{"formula": "rhombohedral RbEuS₂", "sg": "R3̄m", "xc": "HISS", "maximum spin magnetic moment on a single atom [Bohr magnetons]": 6.062}
{"formula": "trigonal CoSi₄", "sg": "P3₁21", "case": "point defect V_Co×, 30-atom simulation cell", "xc": "rSCAN", "remark": "doubtful: the average over energy may be far from the value at the Fermi level itself, and can even change the other way", "density of states within about 0.4 eV of the Fermi energy [states/eV per atom]": 0.268}
{"formula": "monoclinic AlBiSe", "sg": "P2₁/m", "case": "atomically thin sheet, N = 2 layers", "xc": "HSE06+D3", "cleavage energy E_cl [J/m^2]": 0.19}
{"formula": "tetragonal AgAu₂InSb₂", "sg": "P4̄m2", "xc": "hybrid DFT (HSE06)", "density of states within about 0.4 eV of the Fermi energy [states/eV per atom]": 0.304}
{"formula": "tetragonal Ba₂MgGa₃Al₄", "sg": "P4̄m2", "case": "point defect V_Al× (site 3 of 3), 30-atom supercell, referenced to the pure elements", "xc": "DFT (r2SCAN)", "formation energy E_f [eV]": 0.62}
{"formula": "LaPtInGa2", "sg": "P4/nmm", "case": "(100) surface, 6.6 Å film", "xc": "r2SCAN+D3(BJ)", "E_surf [J/m^2]": 1.28}
{"formula": "HfZr₂TiS₈", "case": "point defect V_S× (site 8 of 8) in a sheet, 36-atom simulation cell", "xc": "hybrid DFT (HSE06)", "calculated largest E_g near the Fermi energy [eV]": 0.996, "calculated gap between the highest occupied and lowest unoccupied levels [eV]": 0.865, "M_tot per cell [Bohr magnetons]": 2, "maximum spin magnetic moment on a single atom [Bohr magnetons]": 0.748}
{"formula": "trigonal MgZnS₂ (112̄0) surface", "sg": "P3m1", "case": "7.8 Å slab", "xc": "hybrid DFT (HSE06)", "electron affinity (EA) [eV]": 2.92}